Computed values

carbon on the oxygen site with added fluorine near the interface of a-SiO₂ on a-InGaZnO₄, 5.4 Å from interface 1 on the amorphous InGaZnO₄ side / r2SCAN (remark: one site in one model; includes a wider rearrangement of the stack; a lower state of another sort isn't counted; an unsure charge correction; not checked against measurements) / F binding energy relative to interstitial F 5.1 Å into a-InGaZnO₄, positive if bound, E_F at the VBM of a-InGaZnO₄ 3.03 eV / fluorine binding energy with respect to interstitial F 5.1 Å into amorphous InGaZnO₄ (positive = bound), Fermi level in the middle of the amorphous InGaZnO₄ band gap 3.03 eV